DFT results

At the r2SCAN+rVV10 level, orthorhombic WTe2 shows a formation energy per atom of -0.12 eV per atom. When it is measured, the formation enthalpy is -38 kJ/mol, or -0.131 eV/atom (single crystal, 298.15 K, fluorine combustion calorimetry).
According to r²SCAN, Li2MgIr [Fm-3m] has an atomic volume of 13.8 Å^3/atom.
According to r2SCAN+rVV10, K2Ag2Mg3Br10 [C2/m] has an atomic volume of 26.5 Å^3/atom.
According to r2SCAN+D4, CuBr-IV [P4/nmm] has a total magnetic moment per atom of 0.00 μ_B/atom.
According to r²SCAN, barium nickel phosphide (Ba2NiP) [Amm2, no. 38] has a ρ_calc of 5.47 g/cm3, an E_compound − E_competing phases of 120 meV per atom, a cohesive energy Ec of 3.69 eV per atom and a density of states at the Fermi level of 0.60 per eV per atom.
At the LDA level, ⅔ I + ⅓ H on Si(111) at −3% strain (remark: counted from the hydrogen-terminated face) shows an induced surface stress of -0.661 N/m.
According to r2SCAN+rVV10, a (001)-oriented surface of barium nickel ruthenium arsenide (BaNiRuAs2) [P4/nmm, no. 129] (different surface termination, without spin polarization) has a γ_surf of 1.04 J/m^2.
At the r²SCAN level, palladium phosphide (Pd5P) [Cmcm, no. 63] shows a formation energy per atom of -0.33 eV per atom.